When BaRaLi2H6 in No. 123 is calculated with r²SCAN, the E_form is -0.6 eV/atom.